First-principles data

## bare (111)-oriented iridium surface, reacted AlH3(NMe3) (split into C3H9AlN (on Ir) and 3 × H (on Ir)), coverage = 0.98/nm2
r2SCAN on r2SCAN+rVV10 geometries results
remark: other products may be lower
WF after adsorption: 2.62 eV

## CoSi2(111) (bare, Si-Co-Si termination), intact adsorbed C2H4, coverage = 0.91/nm2
r2SCAN on r2SCAN+rVV10 geometries results
WF after adsorption: 4.82 eV

## clean (100)-oriented TiN surface, adsorbed product of the step Ru(dmbd)(CO)3 → Ru(dmbd)(CO)2* + CO* (dmbd = 2,3-dimethylbutadiene), coverage = 0.86/nm2
r2SCAN on r2SCAN+rVV10 geometries results
remark: the product may have lower forms
WF after adsorption: 3.60 eV

## clean (110)-oriented RuAl surface, reacted AlMe2Cl (split into C2H6Al (on Ru) and Cl (on Al and Ru)), coverage = 1.00/nm2
r2SCAN on r2SCAN+rVV10 geometries results
remark: other products may be lower
WF after adsorption: 4.53 eV